{"compound": "amorphous phase of InGaZnO4 (3 K/ps quench)", "system": "O atom (bonded to 2 In and 1 Zn; 2.85 Å from the defect) at interstitial H (charge -1; as a hydroxyl; nearest metals In at 2.5 Å, In at 2.5 Å, In at 2.7 Å, Zn at 2.8 Å and Zn at 2.8 Å)", "method": "r²SCAN", "remark": "such values missed their lab check; a learned potential made the glass; it may ionize in a larger cell; metals trap two of the electrons, and in HSE06 such forms are almost never as stable as charge +1; includes a lasting rearrangement of the glass", "quadrupole coupling C_Q of ¹⁷O [MHz]": 4.73, "field-gradient asymmetry η": 0.46}
{"compound": "diamond-cubic germanium", "space_group": "Fd-3m", "system": "Au_Ge center, charge state -1", "method": "r²SCAN + T-matrix", "remark": "not checked against measurements; rough, as its electronic state depends on the k-points; sensitive to a small gap between the defect's levels", "resonant phonon-scattering frequency [THz]": 1.3}
{"compound": "titanium monosilicide", "space_group": "Pnma", "system": "site-exchange disorder, chemical long-range order 0.90 on a scale from 0 for random to 1 for ordered", "method": "r²SCAN on PBEsol geometries", "remark": "run without spin, though such a defect may be magnetic", "density of states at the Fermi level [states/(eV atom)]": 0.45, "energy above the perfect crystal [eV/atom]": 0.153}
{"compound": "single Cu adatom on Mo(110) with Sn in a quarter of its top layer", "method": "RPBE", "remark": "not checked against measurements; the added element's arrangement is assumed", "hopping diffusion barrier in the easiest direction [eV]": 0.563}
{"compound": "a-SiO2 with an OH site density of 4.1 sites/nm²", "system": "reaction O-H* + Mo(cht)(CO)3 → O-Mo(CO)3(cht·H)* (Mo(cht)(CO)3 = tricarbonyl(cycloheptatriene)molybdenum) at a full inhibitor layer of (dimethylamino)trimethylsilane (bound by SiMe3(NMe2) + H* → SiC3H9* + C2H7N; 2.8 per nm²), less one molecule per cell,, 1.45 nm² supercell", "method": "ωB97M-V//r²SCAN+rVV10", "remark": "not checked against measurements; from a constrained structure, not a true saddle; one patch of a glass that a learned potential made; the slab has a lower form", "transition-state energy (relative to the separated reactants) [eV]": 0.73, "activation barrier (from the adsorbed state) [eV]": 1.55, "shift of the transition-state energy by the inhibitor (inhibited less uninhibited surface, each at its best site) [eV]": 0.69}
{"compound": "SiO2/Si(110) stack", "system": "Si atom (bonded to 3 O at 1.62 to 1.64 Å and 1 Si at 2.41 Å; 1.2 Å from the defect's centre; 4.0 Å into the amorphous SiO2 from the interface) at an O vacancy (charge 0; 3.4 Å into the amorphous SiO2 from the interface) in a stack", "method": "HSE06 ΔSCF", "remark": "atoms' shifts narrowly missed their lab check; one small model of the interface; the frozen core made Si's shifts 12% too large in test molecules", "core-level Si 2p binding-energy shift (relative to the same atom without the defect) [eV]": -0.63}
{"compound": "gaseous IrBr2", "method": "PBE0-D3(BJ)", "remark": "spin-orbit coupling is treated only roughly", "Ir-Br distance (centre to ligand) [Å]": 2.308, "intrinsic atomic orbital charge on the central Ir [e]": 0.59, "Bader charge on the central Ir [e]": 0.60}
{"compound": "MFM capacitor at V = 0 (film: Pca21 ZrO2 (001), both electrodes: Al (111))", "system": "8 cation planes thick, fcc Al strained to fit the film, abrupt single-domain model, polarization counted from cubic fluorite, planes counted from the interface that the polarization points away from", "method": "r²SCAN+rVV10", "remark": "not checked against measurements; the electrode is strained by up to 6.5%", "out-of-plane polar cation-anion offset in cation plane 2 [Å]": 0.30, "out-of-plane polar cation-anion offset in cation plane 3 [Å]": 0.31, "out-of-plane polar cation-anion offset in cation plane 4 [Å]": 0.31, "out-of-plane polar cation-anion offset in cation plane 5 [Å]": 0.31, "out-of-plane polar cation-anion offset in cation plane 6 [Å]": 0.31, "out-of-plane polar cation-anion offset in cation plane 7 [Å]": 0.31}
{"compound": "wurtzite GaN with La on 16.7% of the cation sites", "system": "(0001) film at +2% biaxial strain, one quasi-random Ga40La8N48 cell", "method": "r²SCAN+rVV10", "effective coordination number of Ga": 3.9, "mean bond length of Ga [Å]": 1.982, "effective coordination number of La": 4.1, "mean bond length of La [Å]": 2.370, "effective coordination number of N": 3.5, "mean bond length of N [Å]": 1.996}
{"compound": "amorphous indium gallium zinc oxide with an atomic ratio of In:Ga:Zn = 5:1:6", "system": "O atom (bonded to 2 In and 1 Zn; to 3 In and 1 Zn without the defect; 3.27 Å from the defect) at an O vacancy (charge +2; the missing O was bonded to 1 In, 1 Ga and 1 Zn; nearest metals Zn at 2.4 Å, Ga at 2.7 Å, In at 2.8 Å, Zn at 3.2 Å and Zn at 3.3 Å)", "method": "r²SCAN", "remark": "such values missed their lab check; a learned potential made the glass", "quadrupole coupling C_Q of ¹⁷O [MHz]": 3.01, "field-gradient asymmetry η": 0.60}
{"compound": "bare GaN (11-20) surface", "system": "reaction N2H4(g) → N2H3* + H* (dissociative adsorption; N2H3 goes to the Ga atom and H to the N atom) at two bonded surface atoms (bare Ga and bare N), 1.14 nm² supercell", "method": "r²SCAN+rVV10", "remark": "charges from the smooth valence density", "Bader charge of the reacting Ga atom at the transition state [e]": 1.61, "Bader charge of the reacting H atom at the transition state [e]": 0.47}
{"compound": "reaction Co(iPr-amd)* → Co* + iPr-amd* on Co(0001)", "system": "iPr-amd: N,N'-diisopropylacetamidinate", "method": "RPBE//rev-vdW-DF2", "remark": "this method puts whole depositions too far uphill", "reaction energy (each species adsorbed separately) [eV]": 0.16}